DFT results

MnFe3 [C2/m] by MEAM (force field) → lowest optical phonon at the zone centre (negative if imaginary) 103.4 cm⁻¹
ordered Ga0.5Al0.5BN2 [Cm, No. 8] by GGA-PBEsol → lowest optical phonon at the zone centre (negative if imaginary) 188.5 cm⁻¹, mean electronic relative permittivity 5.154
Ag2Cu3Ni [C2/m, No. 12] by EAM (force field) → lowest optical phonon at the zone centre (negative if imaginary) 57.72 cm⁻¹
Co2FeNi [P4/mmm, No. 123] by MEAM (force field) → lowest optical phonon at the zone centre (negative if imaginary) 130.0 cm⁻¹